Computed values

Crystal, Case, Method, Remark, Activation energy from the adsorbed reactant [eV]
step acac → CH₃C(O)CHC(CH₂)O + H with all species adsorbed on ruthenium (10-15), acac: acetylacetonate, optB88-vdW//rev-vdW-DF2, the same calculation in rev-vdW-DF2 missed its lab check, 0.57